Calculated properties

* InLi3 (I4/mmm, #139), neutral lithium-site vacancy (V_{Li}) (site 1 of 2), supercell size: 32 atoms, chemical potential limit: Li-rich: PBE E_form 1.01 eV
* MoGeSi (I4mm, #107), neutral germanium on the silicon site (Ge_{Si}), 27-atom supercell, elemental reference states: PBEsol E_form 0.53 eV
* AlCuPt2 (P4/mmm, #123), neutral aluminum on the copper site (Al_{Cu}), 32-atom supercell, elemental reference states: r2SCAN (remark: doubtful: it includes the strain energy of another functional's geometry) E_form -1.62 eV
* Zr2CN (P4/mmm, #123), neutral nitrogen-site vacancy (V_{N}) (site 2 of 2), 48-atom supercell, elemental reference states: r2SCAN (remark: doubtful: it includes the strain energy of another functional's geometry) E_form 3.57 eV
* Hf2GeSiO8 (I-4, #82), neutral germanium on the hafnium site (Ge_{Hf}) (site 1 of 2), 24-atom supercell, elemental reference states: SevenNet-0+D3(BJ) (machine-learned potential) E_form 7.68 eV
* AlCuRuNb (Pmmm, #47), neutral ruthenium-site vacancy (V_{Ru}), 32-atom supercell, elemental reference states: MACE-MPA-0 (machine-learned potential) (remark: doubtful: it relaxed to a cell whose proportions differ from the given one's by over 8%) E_form 1.39 eV
* rhombohedral graphite (C) (R-3m), neutral H interstitial, under -0.75% of biaxial strain in the (0001) plane, 32-atom cell, from the pure elements: LDA (remark: doubtful: it includes the strain energy of another functional's geometry) E_form 1.25 eV
* CdPb2S2Se (P3m1, #156), neutral sulfur-site vacancy (V_{S}) (next to 3 Cd and 3 Pb), 24-atom supercell, elemental reference states: r2SCAN (remark: doubtful: it includes the strain energy of another functional's geometry) E_form 2.77 eV